DFT results

Crystal & Space group & Method & Result \\
\hline
CaTaNbO$_6$ & P-31c, #163 & DFT-r2SCAN & calcium electric field gradient (V$_{zz}$) -0.07 ×10²¹ V/m²; quadrupole asymmetry parameter for calcium 0.00; Ca quadrupolar coupling constant C$_Q$ (absolute value) 0.069 MHz; highest pure quadrupole resonance frequency of calcium 0.015 MHz; tantalum electric field gradient (V$_{zz}$) 8.02 ×10²¹ V/m²; quadrupole asymmetry parameter for tantalum 0.00 \\
gold(III) phosphate (AuPO$_4$) & I-4, #82 & DFT-r2SCAN & energy separation between the two highest valence bands 0.00 eV \\